Calculated properties

With PBE, we obtain for the (100) surface of B19 TiPt in Pmma (6.9 Å film) a surface energy of 1.82 J m-2.
With PBE, we obtain for the (0001) face of hexagonal LiZn3 in P63/mmc (6.6 Å thick film) a surface energy of 0.77 J m-2.